* 4H-SiC, Re(C), 4H, C k site, charge state +1, 2 unpaired electrons, off-site Re, free-carrier scattering neglected, defect concentration 1×10²⁰ cm⁻³: r2SCAN + T-matrix and Boltzmann transport (remark: this method missed its lab check on dopants that give free carriers; the defect's scattering is probably a little low; leaves out scattering by the defect's spin or reorientation) ⟨τph-def⁻¹⟩ at 2 THz 6.3 ns⁻¹, ⟨τph-def⁻¹⟩ at 3 THz 290 ns⁻¹, ⟨τph-def⁻¹⟩ at 4 THz 490 ns⁻¹, ⟨τph-def⁻¹⟩ at 6 THz 76 ns⁻¹, ⟨τph-def⁻¹⟩ at 8 THz 170 ns⁻¹, ⟨τph-def⁻¹⟩ at 12 THz 160 ns⁻¹
* alpha-Al2O3 (R-3c, #167), Mn(i), charge state +3, 2 unpaired electrons, free-carrier scattering neglected, defect concentration 1 × 10²⁰ cm⁻³: PBEsol (partly with r2SCAN force constants) + T-matrix and Boltzmann transport (remark: the same calculation in r2SCAN missed its lab check on dopants that give free carriers; the defect's scattering is probably a little low; leaves out scattering by the defect's spin or reorientation) ⟨τph-def⁻¹⟩ at 2 THz 2.8 ns⁻¹, ⟨τph-def⁻¹⟩ at 3 THz 15 ns⁻¹, ⟨τph-def⁻¹⟩ at 4 THz 50 ns⁻¹, ⟨τph-def⁻¹⟩ at 6 THz 300 ns⁻¹, ⟨τph-def⁻¹⟩ at 8 THz 220 ns⁻¹, ⟨τph-def⁻¹⟩ at 12 THz 250 ns⁻¹